HgMoN₂ (P6₃mc, No. 186) was studied in r²SCAN, where its N(E) within ~0.2 eV of EF equals 0.211 states/eV per atom.

Al₃CoNiRu (P4mm, No. 99) (+2% biaxial strain in the (110) plane) was studied in HSE, where its N(E) within ~0.2 eV of EF equals 0.201 states/eV per atom, its strain energy Es equals 12.01 meV atom⁻¹ and its average in-plane stress (tensile positive) equals 7.609 GPa.

Within r2SCAN+D3(BJ), Cs2NaCaF6 (Fm-3m) (at 6 GPa) is found to have a N(E) within ~0.2 eV of EF of 1.777 states/eV per atom.

Nb2Si (I4/mcm) was studied in r²SCAN, where its N(E) within ~0.2 eV of EF equals 0.643 states/eV per atom.

Nb2Pt (I4/mcm) (-1.6% biaxial strain in the (001) plane) was studied in WC, where its N(E) within ~0.2 eV of EF equals 0.984 states/eV per atom.

Within LDA, SrRu2Ga3 (P6/mmm) (on the lattice of CaRu2Ga3) is found to have a N(E) within ~0.2 eV of EF of 0.851 states/eV per atom.

Within LDA, VCo (Pm-3m) is found to have a N(E) within ~0.2 eV of EF of 1.531 states/eV per atom, a Fermi velocity averaged over the Fermi surface of 2.270 10⁵ m/s, a spin polarization near the Fermi level of 33.26 % and a largest single-site spin moment (m_max) of 1.087 μ_B.

Within GGA-PBEsol, Pt₇Zn (Fm3̄m, No. 225) (remark: doubtful) is found to have a N(E) within ~0.2 eV of EF of 1.024 states/eV per atom.